Calculated properties

| formula | symmetry | theory | result | experiment |
|---|---|---|---|---|
| Sb2AsSe2 | C2/m, monoclinic | r2SCAN+rVV10 | DOS-weighted average phonon frequency ω_av 124 cm⁻¹; Debye temperature from the first moment of the phonon density of states 239 K; width of the largest phonon bandgap 9 cm⁻¹; ZPVE 23.1 meV per atom; specific heat c_v at 298 K 0.252 kJ/(kg K) | - |
| CuMoF6 | P-1, triclinic | r2SCAN+U | mean phonon frequency ⟨ω⟩ for Cu atoms 204 cm⁻¹; mean phonon frequency ⟨ω⟩ for Mo atoms 255 cm⁻¹; mean phonon frequency ⟨ω⟩ for F atoms 302 cm⁻¹ | - |
| HgCdO2 | C2/m, monoclinic | r2SCAN meta-GGA | mean phonon frequency ⟨ω⟩ for Hg atoms 94 cm⁻¹; mean phonon frequency ⟨ω⟩ for Cd atoms 128 cm⁻¹; mean phonon frequency ⟨ω⟩ for O atoms 391 cm⁻¹ | - |
| Ba(BrO3)2·H2O | C2/c | r2SCAN meta-GGA | mean phonon frequency ⟨ω⟩ for Ba atoms 91 cm⁻¹; mean phonon frequency ⟨ω⟩ for H atoms 1667 cm⁻¹; mean phonon frequency ⟨ω⟩ for Br atoms 255 cm⁻¹; mean phonon frequency ⟨ω⟩ for O atoms 385 cm⁻¹ | - |
| CrSnO4 | P2_1/c, monoclinic | r2SCAN+U | mean phonon frequency ⟨ω⟩ for Cr atoms 314 cm⁻¹; mean phonon frequency ⟨ω⟩ for Sn atoms 205 cm⁻¹; mean phonon frequency ⟨ω⟩ for O atoms 465 cm⁻¹ | - |
| CaAg6F12 | P1, triclinic | r2SCAN meta-GGA | mean phonon frequency ⟨ω⟩ for Ag atoms 119 cm⁻¹; mean phonon frequency ⟨ω⟩ for Ca atoms 235 cm⁻¹; mean phonon frequency ⟨ω⟩ for F atoms 229 cm⁻¹ | - |
| KCuO2 | Cmcm | r2SCAN meta-GGA | mean phonon frequency ⟨ω⟩ for K atoms 136 cm⁻¹; mean phonon frequency ⟨ω⟩ for Cu atoms 283 cm⁻¹; mean phonon frequency ⟨ω⟩ for O atoms 430 cm⁻¹ | - |
| AlSnO(BO3) | Pnma, orthorhombic | r2SCAN meta-GGA | mean phonon frequency ⟨ω⟩ for Al atoms 420 cm⁻¹; mean phonon frequency ⟨ω⟩ for Sn atoms 137 cm⁻¹; mean phonon frequency ⟨ω⟩ for B atoms 903 cm⁻¹; mean phonon frequency ⟨ω⟩ for O atoms 527 cm⁻¹ | - |
| MgInCr4Se8 | F-43m | r2SCAN meta-GGA | mean phonon frequency ⟨ω⟩ for Mg atoms 241 cm⁻¹; mean phonon frequency ⟨ω⟩ for In atoms 119 cm⁻¹; mean phonon frequency ⟨ω⟩ for Cr atoms 209 cm⁻¹; mean phonon frequency ⟨ω⟩ for Se atoms 148 cm⁻¹ | - |
| CdO | F-43m | r2SCAN meta-GGA | DOS-weighted average phonon frequency ω_av 256 cm⁻¹; Debye temperature from the first moment of the phonon density of states 490 K; width of the largest phonon bandgap 159 cm⁻¹; ZPVE 47.5 meV per atom; specific heat c_v at 298 K 0.331 kJ/(kg K) | CdO (NaCl structure, Fm-3m): Debye temperature = 255 K (diffraction, neutral-atom scattering factors, X-ray Debye-Waller factors) |
| EuDy2S4 | Pnma, orthorhombic | r2SCAN meta-GGA | mean phonon frequency ⟨ω⟩ for Eu atoms 80 cm⁻¹; mean phonon frequency ⟨ω⟩ for Dy atoms 107 cm⁻¹; mean phonon frequency ⟨ω⟩ for S atoms 227 cm⁻¹ | - |
| BaTe3O7 | P2_1/c, monoclinic | r2SCAN meta-GGA | mean phonon frequency ⟨ω⟩ for Ba atoms 77 cm⁻¹; mean phonon frequency ⟨ω⟩ for Te atoms 179 cm⁻¹; mean phonon frequency ⟨ω⟩ for O atoms 405 cm⁻¹ | - |